DFT results

At the r2SCAN+rVV10 level, the etch step (*Si)2(*SiH)CH + H(g) → (*Si)2CH2 + *SiH• (H• breaking the C-Si dimer bond, from the C side; C in place of the reacting Si atom) on Si(100)(2×1) with two H atoms per dimer (one on each Si) (simulation box with 1.18 nm² in-plane area) shows a zero-point correction to the reaction energy (from the separated reactants to the product) of 0.25 eV.